{"formula": "hydroxylated anatase TiO2(001), with 4.7 terminal OH per nm²", "case": "surface Ti atom (bonded to 5 O, and to N of the adsorbate; 1.6 Å below the adsorbate-free surface's top heavy atom) beside intact adsorbed aniline, coverage 0.78 per nm²", "xc": "r2SCAN on r2SCAN+rVV10 geometries", "remark": "the real surface's full reconstruction is left out; less sure, as electrons probably drifted into a level that the hole pulls down", "Ti Bader charge (core-hole state, incl. hole charge) [e]": 2.08}
{"formula": "bare TiN(100)", "case": "surface Ti atom (bonded to 5 N, and to N of the adsorbate; 0.1 Å below the adsorbate-free surface's top heavy atom) beside the adsorbed product of the step SiH2(NHtBu)2 → SiH2(NHtBu)* + NHtBu*, coverage 0.86 per nm²", "xc": "r2SCAN on r2SCAN+rVV10 geometries", "remark": "the program warned about the relaxation's electronic state; the product may have lower forms", "Bader charge on Ti in the ground state [e]": 1.82, "Ti Bader charge (core-hole state, incl. hole charge) [e]": 1.44}
{"formula": "interstitial Ti in amorphous HfSiO4", "case": "charge: 0, configurational average over supercells", "xc": "r2SCAN", "remark": "a learned potential made the glass; charge or spin leaves the guest in some cells", "Bader net charge qB of Ti at the top of the migration barrier [e]": 1.46, "total spin magnetic moment at the top of the migration barrier [μB]": 2, "minimum Ti–neighbour separation at the saddle point of the migration path [Å]": 2.08, "strain energy of the amorphous host at the migration saddle point [eV]": 6.08}
{"formula": "cubic purple gold", "sg": "Fm-3m", "case": "vacancy-mediated Ti diffusion, on the Al sublattice, in a pair with one Al vacancy", "xc": "r2SCAN", "QTAIM (Bader) net atomic charge of Ti at the saddle point [e]": 1.51, "magnetic moment of Ti at the transition state [μB]": 0, "V_rel (saddle point) [Å^3]": 3.7, "nearest titanium-gold distance at the transition state [Å]": 2.60, "nearest titanium-aluminum distance at the transition state [Å]": 3.02}
{"formula": "HZO", "sg": "Pc", "case": "Sr–Ti complex (SrHf–TiHf), polar orthorhombic phase, Hf and Zr in alternate (001) planes, charge -2, atom: Ti with 7 O at 1.79 to 2.57 Å, part of the defect", "xc": "r2SCAN", "ground-state Bader charge of Ti [e]": 2.29}
{"formula": "interstitial Ti in amorphous Si4O5N2", "case": "for q = 0, averaged over cells with only the lowest-energy site of each counted", "xc": "r2SCAN", "remark": "a learned potential made the glass", "QB(Ti) [e]": 1.71, "total magnetization [μB]": 1}